According to vdW-DF2, SrCaMg4Al4N8 (P1) (ε_biax = +0.75% in the (001) plane) has a computed direct band gap of 2.430 eV.
According to DFT-PBEsol, Fe6InSb (P4/mmm) has an average volume per atom of 13.1 Å3/atom.
According to MS-B86bl, rutile nickelous fluoride (P42/mnm) (remark: not the ground state) has a m_e* of 2.16 mₑ.
As measured, unstrained Mn2CoAl (inverse Heusler, F-43m) has a saturation moment per atom of 0.5 μB. At the N12 level, Mn2CoAl (F-43m) ((110)-plane biaxial strain: +1.5%, cell clamped out of plane) (remark: doubtful) shows a magnetic moment of 0.50 Bohr magnetons per atom.
According to Stillinger-Weber (force field), Cd7ZnSeTe7 (R3m) has a lowest optical-branch frequency at the BZ center (negative for an imaginary mode) of 19.17 cm-1.
At the SevenNet-0+D3(BJ) (machine-learned potential) level, VNO5 (P4/nmm) shows an isotropic shear modulus μ (Hill approximation) of 47.72 GPa, an E_Hill of 119.9 GPa, a stiffness matrix element C11 of 327.1 GPa, a stiffness matrix element C12 of 112.6 GPa, a stiffness matrix element C13 of 22.02 GPa and a stiffness matrix element C33 of 55.30 GPa.
According to HSEsol, Pd12In3Sn (P4/mmm) (on the lattice of Ag12In3Sn) has a density of states within about 0.4 eV of the Fermi energy of 0.514 states/eV per atom.
According to PBE+U, Sr2Ca2Cr3O10 (I4/mmm) has a ΔE_f of -2.68 eV atom⁻¹.
According to SOGGA, Pb2SnS3 (Pmmn) has a θ_D from elastic constants of 235.5 K.
According to DFT (LDA), La3Tl (Pm-3m) has a ΔE_f of -0.31 eV atom⁻¹.
At the DFT-HSE06 level, HfPt3Si4 (Pm) shows a density of states within about 0.2 eV of the Fermi energy of 0.243 states/eV per atom.
At the PET-MAD-S 1.6+D3(BJ) (machine-learned potential) level, AlSCl (R3m) shows a stiffness matrix element C44 of 6.44 GPa and a Poisson's ratio (Voigt–Reuss–Hill average) of 0.266.